DFT results

Crystal & Case & Theory & Remark & Result \\
\hline
antiparallel bilayer of InSe in AbbA CbbC stacking & sites labeled bottom to top, uppercase for anions and lowercase for cations & HSE06-D3(BJ) on r2SCAN+rVV10 geometries & not checked against measurements; sensitive to the layer spacing, which this method didn't relax & energy relative to AbbA BaaB stacking -9.54 meV per unit cell \\
antiparallel bilayer of GaS in AbbA CbbC stacking & sites labeled bottom to top, uppercase for anions and lowercase for cations & DFT (LDA) & not checked against measurements & energy relative to AbbA BaaB stacking 3.20 meV per unit cell; interlayer spacing between the facing atomic planes 2.993 Å; interlayer shear mode of rigid layers 16.9 cm-1; interlayer breathing mode of rigid layers 27.9 cm-1 \\